First-principles data

1. SiH3N(CH3)2 surface species on the silicon termination of C54-TiSi2(111) with CH3 preadsorbed at an areal density of 8.8 nm⁻², 1.36 nm² cell: RPBE//rev-vdW-DF2 (remark: may include a further rebuilding of the surface; a rough estimate, and no saddle) penetration barrier through the adlayer, relative to the gas-phase molecule 2.53 eV
2. Pt(CH2CHCH2)2 adsorbed on Si-terminated PtSi(011) (axes b < a < c) precovered with 5.7 I per nm², 1.58 nm² cell: rev-vdW-DF2 (remark: a rough estimate, and no saddle) penetration barrier through the adlayer, relative to the gas-phase molecule 0.99 eV
3. Rh(C2H4)2(acac) adsorbate on Rh(111) in the presence of 6.4 pre-adsorbed CH3 per nm², 1.57 nm² cell, acac: acetylacetonate: r2SCAN+rVV10//rev-vdW-DF2 (remark: the slab's lower magnetic state isn't used; a rough estimate, and no saddle; the path's top lies elsewhere) penetration barrier through the adlayer, relative to the gas-phase molecule 0.31 eV
4. Al(N(CH3)2)3 adsorbed on Al-terminated RuAl(100) precovered with 1.9 (EtCp) per nm², 1.61 nm² cell: rev-vdW-DF2 (remark: the layer has a lower arrangement that the search missed; the search may have missed a lower arrangement of the layer; a rough estimate, and no saddle) penetration barrier through the adlayer, relative to the gas-phase molecule 0.28 eV
5. MoO2Br2(ads) on Si-terminated t-MoSi2(112) (Br precoverage = 6.5 nm⁻²), 1.24 nm² cell: rev-vdW-DF2 (remark: the layer has a lower arrangement that the search missed; a rough estimate, and no saddle) penetration barrier through the adlayer, relative to the gas-phase molecule 0.29 eV
6. TaCl5* on Al-terminated Al3Ta(110) precovered by CH3* at 7.2 nm⁻², 1.4 nm² cell: RPBE//rev-vdW-DF2 (remark: the layer has a lower arrangement that the search missed; a rough estimate, and no saddle; the path's top lies elsewhere) penetration barrier through the adlayer, relative to the gas-phase molecule 4.18 eV
7. SiH4 adsorbed on Si-terminated TaSi2(10-12) precovered with 7.9 Br per nm², 1.53 nm² cell: RPBE//rev-vdW-DF2 (remark: the layer has a lower arrangement that the search missed; may include a further rebuilding of the surface; a rough estimate, and no saddle; the path's top lies elsewhere) penetration barrier through the adlayer, relative to the gas-phase molecule 2.28 eV
8. H2* on Al/Rh-terminated RhAl(110) precovered with 9.9 F*/nm², 1.01 nm² cell: optB88-vdW//rev-vdW-DF2 (remark: the layer has a lower arrangement that the search missed; the search may have missed a lower arrangement of the layer; may include a further rebuilding of the surface; a rough estimate, and no saddle) penetration barrier through the adlayer, relative to the gas-phase molecule 0.15 eV
9. Sc(Me-amd)3 adsorbed on Al/Sc-terminated Al3Sc(111) precovered with 6.9 CH3 per nm², 2.03 nm² cell, Me-amd: N,N'-dimethylacetamidinate: r2SCAN+rVV10//rev-vdW-DF2 (remark: a rough estimate, and no saddle; the path's top lies elsewhere) penetration barrier through the adlayer, relative to the gas-phase molecule 0.89 eV
10. Ti(N(CH3)2)2Cl2 adsorbed on Al-terminated γ-TiAl(110) precovered with 3.7 CH3CH(CH2)CH3 per nm², 1.37 nm² cell: r2SCAN+rVV10//rev-vdW-DF2 (remark: may include a further rebuilding of the surface; the slab's lower magnetic state isn't used; a rough estimate, and no saddle; the path's top lies elsewhere) penetration barrier through the adlayer, relative to the gas-phase molecule 1.45 eV
11. AlH(CH3)2 on Al/Co-terminated CoAl(110) with 6.6 preadsorbed CH3 per nm², 0.91 nm² cell: r2SCAN+rVV10//rev-vdW-DF2 (remark: the slab's lower magnetic state isn't used; a rough estimate, and no saddle) penetration barrier through the adlayer, relative to the gas-phase molecule 0.25 eV